Calculated properties

At the r2SCAN level, Al₅PNAsSb₂ (Cm, monoclinic) (remark: doubtful: the cell and its end members may not have kept one structure) shows an energy of mixing ΔE_mix (reference states: Al₅P₂AsSb₂ and Al₅N₂AsSb₂, both in space group Imm2) of 38.59 meV atom⁻¹.